DFT results

RaHg₂P₂ in P3̄m1 was studied in r²SCAN+rVV10, where its density of states within about 0.2 eV of the Fermi energy equals 0.060 states/eV per atom.
Fe₂TeS₆ in P4₂/mnm (pressure: 20 GPa) was studied in DFT (LDA), where its density of states within about 0.4 eV of the Fermi energy equals 0.701 states/eV per atom, its spin polarisation near the Fermi level equals -6.11 % and its maximum local spin moment equals 0.775 Bohr magnetons.
PdNb₂Se₆ in C2/m was studied in r²SCAN+D3(BJ), where its enthalpy of formation equals -0.70 eV per atom.
Within DFT-PBEsol, MnCo₂In in Fm3̄m is found to have a c12 of 157.3 GPa, a c44 of 112.3 GPa, a maximum local spin moment of 2.888 Bohr magnetons, a Poisson's ratio (Hill) of 0.326, a longitudinal sound speed in the polycrystalline material of 5.427 km s⁻¹ and a shear sound speed (polycrystalline) of 2.755 km s⁻¹.